Formula  Symmetry  Functional  WGP extinction ratio at 248 nm [dB]  Wire grid polarizer transmission (248 nm) [%]
InPd₃Sr₃  Cmcm  Meep, on r2SCAN  10.6  35